DFT results

formula & space group & method & result \\
\hline
Au$_{2}$Ca$_{6}$Ir & P2$_{1}$/c, no. 14 & r²SCAN & average volume of calcium atoms by Bader partitioning 19.8 Å³; average volume of iridium atoms by Bader partitioning 45.2 Å³; average volume of gold atoms by Bader partitioning 53.8 Å³ \\
F$_{14}$Sr$_{4}$Zn$_{3}$ & P$\bar{6}$2m, no. 189 & r²SCAN & average volume of strontium atoms by Bader partitioning 16.0 Å³; average volume of zinc atoms by Bader partitioning 8.8 Å³; average volume of fluorine atoms by Bader partitioning 13.7 Å³ \\
Ti5Re24 & I-43m & r²SCAN & average volume of titanium atoms by Bader partitioning 9.5 Å³; average volume of rhenium atoms by Bader partitioning 16.4 Å³ \\
CuMnNiZn & F$\bar{4}$3m, no. 216 & r²SCAN & average volume of manganese atoms by Bader partitioning 11.2 Å³; average volume of nickel atoms by Bader partitioning 13.3 Å³; average volume of copper atoms by Bader partitioning 12.8 Å³; average volume of zinc atoms by Bader partitioning 12.0 Å³ \\
Mg8Rh2Pt & C2/m & r²SCAN & average volume of magnesium atoms by Bader partitioning 6.7 Å³; average volume of rhodium atoms by Bader partitioning 44.9 Å³; average volume of platinum atoms by Bader partitioning 48.4 Å³ \\
Ba$_{2}$Ir$_{3}$ & Cmce, no. 64 & r²SCAN & average volume of barium atoms by Bader partitioning 25.4 Å³; average volume of iridium atoms by Bader partitioning 24.5 Å³ \\
Nb3Se4S2 & P3m1 & r2SCAN+rVV10 & average volume of niobium atoms by Bader partitioning 13.5 Å³; average volume of selenium atoms by Bader partitioning 27.0 Å³; average volume of sulfur atoms by Bader partitioning 25.7 Å³ \\
CsH$_{2}$Pd & Cmcm, no. 63 & r²SCAN & average volume of cesium atoms by Bader partitioning 42.1 Å³; average volume of palladium atoms by Bader partitioning 27.4 Å³; average volume of hydrogen atoms by Bader partitioning 8.8 Å³ \\
As$_{4}$BaMg$_{5}$ & P$\bar{3}$m1, no. 164 & r²SCAN & average volume of barium atoms by Bader partitioning 27.8 Å³; average volume of magnesium atoms by Bader partitioning 6.9 Å³; average volume of arsenic atoms by Bader partitioning 44.4 Å³ \\
BaCoH$_{8}$Mg$_{2}$ & P$\bar{3}$m1, no. 164 & r²SCAN & average volume of barium atoms by Bader partitioning 26.7 Å³; average volume of magnesium atoms by Bader partitioning 5.5 Å³; average volume of cobalt atoms by Bader partitioning 11.5 Å³; average volume of hydrogen atoms by Bader partitioning 9.2 Å³ \\
C10H17N3O5 & P-1 & r2SCAN+rVV10 & average volume of carbon atoms by Bader partitioning 8.4 Å³; average volume of hydrogen atoms by Bader partitioning 4.4 Å³; average volume of oxygen atoms by Bader partitioning 17.3 Å³; average volume of nitrogen atoms by Bader partitioning 13.9 Å³ \\
Tl2MnBr3F & Immm & r2SCAN+U+rVV10 & average volume of thallium atoms by Bader partitioning 30.7 Å³; average volume of manganese atoms by Bader partitioning 11.3 Å³; average volume of bromine atoms by Bader partitioning 34.0 Å³; average volume of fluorine atoms by Bader partitioning 15.4 Å³ \\